Simulation summary

Nb at the Σ19 (116)[1-10] symmetric tilt grain boundary in bcc Mo, substituting for Mo 0.9 Å from the boundary plane, one solute atom per 0.61 nm²; DFT (r2SCAN) (remark: this method missed its lab check); dopant or impurity segregation energy, bulk Mo substitutional site as zero (negative if trapped) -0.16 eV